| Crystal | Space group | Method | Electronic DOS in a window of about ±0.2 eV centered on the Fermi energy [states/eV per atom] |
|---|---|---|---|
| LaAl2Ge2 | P-3m1 | r²SCAN+rVV10 | 0.350 |